r²SCAN+rVV10 run on Cl/Pd(111) with 1.3 Cl atoms nm⁻² adsorbed on the originally clean surface, 0.79 nm² supercell (remark: from a provisional projection; its electronic state is in doubt; r2SCAN+rVV10's magnetism here may be an artefact) finished: mean Cl-Pd ICOHP (added Cl bonded to 3 Pd, in an fcc hollow) = -1.62 eV, mean Cl-Pd bond order ICOBI (added Cl bonded to 3 Pd, in an fcc hollow) = 0.24